Calculated properties

* Hf$_{2}$ZrS$_{3}$Se$_{3}$ [P31m], ultrathin sheet, 2-layer: r²SCAN+D3(BJ) cleavage energy 0.35 J m⁻²
* TiVSn$_{2}$S$_{8}$ [P2/m], ultrathin sheet, 2-layer: rVV10 cleavage energy 0.32 J m⁻²
* Hf2Zr3Se7Te3 [Cm], sheet, 2 layers: r²SCAN+D3(BJ) cleavage energy 0.36 J m⁻²
* Zr3S5Te [P31m], sheet, 2 layers: r²SCAN+D3(BJ) cleavage energy 0.32 J m⁻²